Computed values

HSE06+D3 gives CuC2N3 (Cmcm) (+1% biaxial strain in the (001) plane) a d_max from N to its first coordination shell of 1.280 angstrom.